HSE06 on r2SCAN geometries predicts that an In atom (bonded to 5 O; 3.78 Å from the defect) at an O vacancy (charge 0; the missing O was bonded to 1 In and 2 Zn; nearest metals Zn at 1.9 Å, In at 1.9 Å, Zn at 2.3 Å, Ga at 2.8 Å and Ga at 3.0 Å) in a-InGaZnO₄ (remark: such values missed their lab check, which had only other elements; a learned potential made the glass) has a ¹¹⁵In NQCC (C_Q) of 227 MHz.